First-principles data

At the GGA-PBE level, trigonal HfWN<sub>2</sub> (#164) shows a calculated band gap of 0.00 eV.
At the GGA-PBE level, hexagonal NiPd (#187) (1/1 superlattice) (remark: doubtful) shows a magnetization M of 0.54 μB per atom.
At the MACE-MPA-0 (machine-learned potential) level, Cd2O8SSe (C2/m, no. 12) (superlattice, 2/2 stacking) shows a formation enthalpy of -1.29 eV per atom.
According to HSE, a sheet of SbBiSeTe2 (two layers, parallel, Te over Te) has a calculated direct band gap of 1.071 eV.